DFT results

formula	case	functional	remark	In 1s binding energy shift without final-state effects, relative to the In average in the defect-free film [eV]	initial-state In 1s core-level binding energy shift relative to the same atom in the defect-free structure [eV]
a-InGaZnO4 (cooling rate 270 K/ps)	In atom (bonded to 6 O; 2.65 Å from the defect) at interstitial H (charge +1; as a hydroxyl; nearest metals Zn at 2.6 Å, In at 2.6 Å, In at 2.7 Å, Ga at 3.4 Å and Ga at 3.4 Å)	r²SCAN	not checked against measurements; a learned potential made the glass; without the cell's charged background, about 0.2 eV higher per unit of positive charge; with the core hole its sign may differ	-0.21	0.24